First-principles data

According to PBEsol, Ru$_2$CoNi$_3$ (P3m1, trigonal) has a total magnetic moment per atom of 0.5 μB/atom.
At the r²SCAN level, CoP$_2$O$_7$ (C2, monoclinic) shows a unit cell dimension a of 6.559 Å, a b-axis lattice constant of 7.789 Å and a c of 4.499 Å.